First-principles data

[r²SCAN+U] calcite-type VBO3 (R-3c), (10-14) surface: valence band maximum below the vacuum level = 5.82 eV
[r²SCAN] BiLaSrBaO6 (No. 2), (1-12) surface plane: valence band maximum below the vacuum level = 4.85 eV
[r²SCAN+rVV10] Ag2GeS3 (Cmc21), (100) surface: valence band maximum below the vacuum level = 5.91 eV
[r²SCAN+rVV10] skippenite (Bi2TeSe2) (R-3m), (0001) surface: valence band maximum below the vacuum level = 5.85 eV